Computed values

At the r²SCAN+U level, the copper technetium oxide CuTcO₃ (Cc) shows a cell volume per atom of 10.5 Å3/atom. At the r2SCAN level, the iron iridium oxide Fe₃IrO₆ (R-3) shows a cell volume per atom of 10.6 Å3/atom. At the r²SCAN+rVV10 level, the scandium gold phosphide Sc₂Au₃P₄ (P4/mmm) shows a cell volume per atom of 19.1 Å3/atom. At the r²SCAN+U level, B1 Co1 O3 (R-3c) shows a cell volume per atom of 7.8 Å3/atom. According to r²SCAN+U, CrMoO4 (C2/m) has a cell volume per atom of 12.3 Å3/atom. At the r2SCAN level, Ca1 Ge1 O4 (P1) shows a cell volume per atom of 14.5 Å3/atom. At the r²SCAN+rVV10 level, the tin niobium oxide Sn₂Nb₂O₅ (Pma2) shows a cell volume per atom of 14.0 Å3/atom. At the r²SCAN+rVV10 level, Cu2Ga2TaSe5 (R-3m) shows a cell volume per atom of 19.4 Å3/atom. At the PBEsol level, NaCa3Mn8Si8 (P4/mmm) shows a cell volume per atom of 15.5 Å3/atom. According to r2SCAN, the aluminum hafnium oxide AlHf₂O₃ (Pmmn) has a cell volume per atom of 13.4 Å3/atom. According to r²SCAN+rVV10, Cr1 Mn2 S6 Sb1 (I2₁2₁2₁) has a cell volume per atom of 20.4 Å3/atom. At the r2SCAN level, the magnesium aluminum oxide MgAl₃O (P-3m1) shows a cell volume per atom of 14.1 Å3/atom. At the r2SCAN level, BaHfAg4 (P2/m) (no spin) shows a cell volume per atom of 24.7 Å3/atom. According to r2SCAN, intermetallic MgHfZn₂ (P6₃/mmc) has a cell volume per atom of 17.5 Å3/atom. According to r2SCAN, Ge3 N6 W1 (P2₁/m) has a cell volume per atom of 12.0 Å3/atom. At the r2SCAN level, Ca1 F11 In4 Na15 O9 (Pm) shows a cell volume per atom of 12.3 Å3/atom.